hexagonal La1 Ni1 Pt4 (space group P6/mmm, hexagonal) was studied in r2SCAN, where its net moment equals 0.19 μB per atom.
hexagonal Au1 Mo3 S6 (space group P-6m2, hexagonal) was studied in r2SCAN+rVV10, where its volume equals 17.7 Å³ per atom.
cubic Cr2 Hg1 Se4 (space group Fd-3m, cubic) was studied in PBE, where its net moment equals 0.86 μB per atom. In the lab, it shows a saturation moment per atom of 0.771 μB (spinel, 4 K).
Within r2SCAN, CrTiO3 (space group R3c) is found to have a volume of 10.0 Å³ per atom.
FeCrO2(OH)2 (space group Pm) was studied in r2SCAN+rVV10, where its largest atomic moment equals 3.83 μB, its magnetisation equals 0.37 T and its lead of parallel spins over the best other order equals -139 meV per magnetic atom.
tetragonal Cu1 Ti3 (space group P4/mmm, tetragonal) was studied in PBE, where its shear modulus equals 54 GPa and its Young's modulus equals 141 GPa.
Within PBE, tetragonal Bi1 Nb1 (space group P4/nmm, tetragonal) is found to have a net moment of 0.00 μB per atom.
Within r2SCANh, tetragonal La1 Na1 O1 S1 (space group P4/nmm, tetragonal) is found to have a net moment of 0.00 μB per atom.